With MACE-MPA-0 (machine-learned potential), we obtain for AsBiSc₂ (P4/mmm) a ΔHf of -0.92 eV per atom.
With HSE06 hybrid DFT, we obtain for Au₄Bi₂Ca (R3̄m) (remark: doubtful: it includes the strain energy of another functional's geometry) a ΔHf of -0.20 eV per atom.
Calculations on C₁₆H₂₂Br₆F₂N₂Pb (P1̄) with r2SCAN+rVV10 yield a ΔHf of -0.35 eV per atom.
Calculations on Au₄La₃Si₄Y (C2/m) with PET-OMat-S (machine-learned potential) yield a ΔHf of -0.85 eV per atom.
With r2SCAN+D3(BJ), we obtain for Ge₂S₃Se₃Zr (Cm) a ΔHf of -0.66 eV per atom.
With PET-OMat-S (machine-learned potential), we obtain for CoNbNi₂Si₅ (Imm2) a ΔHf of -0.39 eV per atom.
Calculations on calcium pyroantimonate (Ca₂Sb₂O₇) (P2₁) with MACE-MPA-0 (machine-learned potential) yield a ΔHf of -2.22 eV per atom.
With DFT (PBEsol), we obtain for Hf4AuIn3 (I4/mmm) a ΔHf of -0.31 eV per atom.
With PET-OMat-S (machine-learned potential), we obtain for GaGdRh (P6̄2m) a ΔHf of -0.84 eV per atom.
Calculations on Ag₇Au (C2/m) with HSE06 hybrid DFT yield a ΔHf of -0.02 eV per atom.
With OFR2, we obtain for Pb2SnCdTe4 (R-3m) (remark: doubtful: it includes the strain energy of another functional's geometry) a ΔHf of -0.38 eV per atom.
With DFT (PBEsol), we obtain for CuMg₃Si₂Y₃ (P6̄2m) a ΔHf of -0.55 eV per atom.